CdHgRb₂Br₆ (space group C2/m, monoclinic) was studied in r²SCAN+rVV10, where its formation energy equals -1.27 eV/atom.
Within r2SCAN, Zr6MoPd (space group I4/mmm) is found to have an absolute value of the nuclear quadrupole coupling constant of palladium of 58.1 MHz and a highest Pd NQR frequency of 17.4 MHz.
Within r²SCAN+rVV10, ReSe2Cl12 (space group Fdd2) is found to have a principal EFG component Vzz at the Re site of 1.93 ×10²¹ V/m², a Re quadrupolar asymmetry parameter ηQ of 0.44, an absolute value of the nuclear quadrupole coupling constant of rhenium of 90.4 MHz, a highest Re NQR frequency of 26.2 MHz, a principal EFG component Vzz at the Se site of -15.5 ×10²¹ V/m² and a Se quadrupolar asymmetry parameter ηQ of 0.05.
Within r²SCAN+rVV10, Ba11Ta6S26 (space group P1) is found to have a theoretical electronic band gap of 0.92 eV.
TlGeCl₂F (space group P2₁/m, monoclinic) was studied in HSE06, where its theoretical min. direct gap equals 4.03 eV, its theoretical band-gap energy (incl. SOC) equals 3.87 eV and its theoretical SOC-corrected minimum direct gap equals 3.89 eV.
Within r²SCAN+U, Al₃FeZn₂O₈ (space group R3̄m, rhombohedral) is found to have a magnetization M of 0.00 μB per atom.
AlGa₂Te₃ (space group C2/m, monoclinic) was studied in r²SCAN+rVV10, where its elastic constant C46 equals 8.6 GPa.
Within r2SCAN, CuPtZrSc (space group F4̄3m, cubic) is found to have an interband imaginary permittivity ε″ at 3 eV of 6.5 and an interband imaginary permittivity ε″ at 5 eV of 11.
ZrMo2O8 (space group Pmn21) was studied in r2SCAN, where its conduction-band effective mass equals 0.98 mₑ.
Cu₂SrGe₂ (space group I4/mmm, tetragonal) was studied in r2SCAN, where its principal EFG component Vzz at the Sr site equals 0.68 ×10²¹ V/m², its Sr quadrupolar asymmetry parameter ηQ equals 0.00, its absolute value of the nuclear quadrupole coupling constant of strontium equals 5.02 MHz, its highest Sr NQR frequency equals 0.836 MHz, its principal EFG component Vzz at the Cu site equals 0.00 ×10²¹ V/m² and its principal EFG component Vzz at the Ge site equals 7.35 ×10²¹ V/m².
Fr4TlCl5 (space group I4) was studied in r²SCAN shifted to the HSE06 gap + SOC, where its lowest photon energy with direct absorption coefficient α_dir ≥ 1 μm⁻¹ equals 4.80 eV, its theoretical offset of the absorption onset above the band gap equals 0.02 eV, its lowest photon energy with direct absorption coefficient α_dir ≥ 10 μm⁻¹ equals 4.80 eV, its direct-transition absorption coefficient α(589 nm) equals 0.00 per μm and its limiting efficiency of a 0.5-micrometre-thick solar cell based on the direct absorption spectrum equals 0.0 %.
NiMn₂VP₂ (space group Pmc2₁, orthorhombic) was studied in r2SCAN, where its largest magnetic moment from the spin density integrated over an atomic sphere equals 3.53 μ_B and its energy of the lowest competing magnetic order relative to the lowest altermagnetic order equals -23 meV per magnetic atom.
Within r²SCAN+rVV10, CsBr₄ (space group P2₁/c, monoclinic) is found to have an electron effective mass mn* (density of states) of 19 mₑ, a Nc at 300 K of 2.1e+21 cm^-3, an energy separation between the two lowest conduction bands of 0.00 eV, a hole effective mass mh* of 6.7 mₑ, a valence-band density-of-states effective mass of 9.1 mₑ and a 300 K effective density of valence-band states NV of 6.9e+20 cm^-3.
Sn₃RuLa₅ (space group P6₃/mcm, hexagonal) was studied in r2SCAN, where its interband ε2 averaged over 800–2500 nm equals 31.
Cm₆TeO₁₂ (space group R3̄, rhombohedral) was studied in r2SCAN, where its per-atom curium 6d orbital population (occupied states) equals 1.2, its mean energy of filled Cm 6d states referenced to the top of the valence band equals -3.56 eV, its per-atom curium 5f orbital population (occupied states) equals 7.1, its mean energy of filled Cm 5f states referenced to the top of the valence band equals -1.24 eV, its Te 5s orbital occupancy per atom equals 0.8 and its band center ε_5s − E_VBM of occupied Te states equals -10.45 eV.
Within r²SCAN+rVV10, LaAgGeTe3 (space group P21/m) is found to have a formation energy of -0.79 eV/atom.
Sn₂RhSc₈ (space group Immm, orthorhombic) was studied in r2SCAN, where its Sc 3d orbital occupancy per atom equals 1.9, its scandium 3d band centre (filled states only, Fermi level at zero) equals -1.56 eV, its Rh 4d orbital occupancy per atom equals 8.3, its rhodium 4d band centre (filled states only, Fermi level at zero) equals -3.25 eV, its Sn 5s orbital occupancy per atom equals 1.4 and its tin 5s band centre (filled states only, Fermi level at zero) equals -8.14 eV.
Within HSE06, C₁₆H₁₈N₂O₉ (space group P1, triclinic) is found to have a theoretical min. direct gap of 3.86 eV and a theoretical band-gap energy (incl. SOC) of 3.64 eV.
Within HSE06, AcNaFr₂F₆ (space group Fm3̄m, cubic) is found to have a theoretical electronic band gap of 7.75 eV.
Within r2SCAN, Ca2MgIn (space group Fm-3m) is found to have a bulk modulus K of 33 GPa.
Within r²SCAN+rVV10, Sb₂O₅C (space group Cm, monoclinic) is found to have an average Bader volume per Sb atom of 19.4 Å^3, an average Bader volume per C atom of 3.4 Å^3 and an average Bader volume per O atom of 14.1 Å^3.
Within r²SCAN+rVV10, CrNiCs₂S₄ (space group Fddd, orthorhombic) is found to have a S 3p orbital occupancy per atom of 4.7 and a band center ε_3p − E_VBM of occupied S states of -3.44 eV.
LiBi2PtO6 (space group P21/c) was studied in r2SCAN, where its Fermi-level density of states equals 0.42 per eV per atom.
Within r²SCAN+rVV10, CeSiI (space group P3̄m1, trigonal) is found to have a formation energy of -1.19 eV/atom.
NiCa₃C₄ (space group C2/m, monoclinic) was studied in r2SCAN, where its lightness in the CIE L*a*b* color space equals 57, its a* equals -2, its CIE 1976 b* coordinate equals -2 and its C*ab equals 3.
Y8AuSe4S3 (space group R-3m) was studied in r2SCAN, where its Fermi-level density of states equals 0.55 per eV per atom.
Hf5ZnBi3 (space group P63/mcm) was studied in r2SCAN, where its formation energy equals -0.24 eV/atom.
Cr₂CdSeS₃ (space group Imm2, orthorhombic) was studied in r2SCAN, where its electron effective mass mn* (density of states) equals 0.24 mₑ, its Nc at 300 K equals 3e+18 cm^-3, its spacing of the two lowest conduction bands in the spin channel of the CBM equals 0.15 eV, its absolute energy difference between the majority- and minority-spin conduction band edges equals 0.06 eV, its hole effective mass mh* equals 3.3 mₑ and its valence-band density-of-states effective mass equals 4.5 mₑ.
Within r2SCAN, ZnLiRbO₂ (space group I4̄m2, tetragonal) is found to have an elastic constant C11 of 141 GPa, an elastic constant C12 of 19.1 GPa, an elastic constant C13 of 25.7 GPa, an elastic constant C33 of 90.4 GPa, an elastic constant C44 of 9.8 GPa and an elastic constant C66 of 50.1 GPa.
Within r²SCAN+rVV10, C₁₃H₁₃ClFNO₆ (space group P2₁, monoclinic) is found to have an effective hole mass parallel to b of 4.8 mₑ.
HgCa₂O₂Cl₂ (space group C2/m, monoclinic) was studied in r2SCAN, where its electron effective mass mn* (density of states) equals 0.68 mₑ, its Nc at 300 K equals 1.4e+19 cm^-3, its energy separation between the two lowest conduction bands equals 2.64 eV, its hole effective mass mh* equals 3.1 mₑ, its valence-band density-of-states effective mass equals 6.0 mₑ and its 300 K effective density of valence-band states NV equals 3.7e+20 cm^-3.
Within r²SCAN+rVV10, Cs4Tc6Se13 (space group C2/c) is found to have a theoretical min. direct gap of 1.09 eV.